First-principles data

According to WC, LaPtGa2Ge in Fmm2 has a N(E) within ~0.4 eV of E_F of 0.344 states/eV per atom.
At the HSE12 level, the (010) face of Mg2Y2Cu in Ibam (13.5 Å slab) shows a WF of 2.91 eV.
In the lab, SnS2 (P-3m1) shows a band gap of 2.28 eV (single crystal, p-type, halogen-free vapor transport, 5% excess sulfur). At the AM05 level, SnS2 in I41/amd shows a calculated largest energy gap near the Fermi level of 1.205 eV and a calculated HOMO-LUMO energy gap ΔE_HL of 1.205 eV.
According to BLYP, the (100) surface of Ti2NbCN2 in I4mm (9.1 Å film) has a N(E) within ~0.2 eV of E_F of 0.436 states/eV per atom.
At the hybrid DFT (HSE06) level, Rb4KI5 in I4/mmm shows a calculated lowest direct bandgap of 4.792 eV.
According to MACE-MPA-0+D3(BJ) (machine-learned potential), the neutral Cd vacancy (VCd) (site 2 of 3) in Mg3Cd4ZnO8 in Pmm2 (32-atom cell, chemical potentials of the pure elements) has a formation enthalpy of 2.64 eV.
At the SevenNet-0 (machine-learned potential) level, the neutral S self-interstitial (S_i) in Li2US3 in C2/m (36-atom cell, chemical potentials of the pure elements) shows a formation enthalpy of 0.65 eV.
According to DFT (r2SCAN), the neutral S vacancy (Vac_S) (next to 1 Nb and 2 V) in a sheet of VMoNbS6 (periodic cell with 27 atoms) has a WF of 5.87 eV.
At the MACE-MPA-0 (machine-learned potential) level, Pd incorporated on the Au sublattice (PdAu) (site 2 of 2) in Au3O4 in P21/c (substituted fraction x = 1/12) shows a substitution energy E_sub of -0.77 eV.
At the DFT (PBEsol) level, CaLaAsSe in R3m shows a reciprocal of the direction-averaged inverse hole effective mass of 0.569 mₑ, a modulus of rigidity (Hill average) of 35.06 GPa, a Hill-averaged Young's modulus of 87.29 GPa, a C11 of 105.8 GPa and a C12 of 31.70 GPa.
According to DFT (r2SCAN), the (110) face of Fr2NaInF6 in Fm-3m (12.7 Å slab) has an ionisation energy of 7.90 eV.
According to DFT (r2SCAN), Al8P3As4Sb in Pm has a unit cell dimension a of 6.565 angstrom, a b-axis lattice constant of 3.995 angstrom and a c lattice constant of 13.85 angstrom.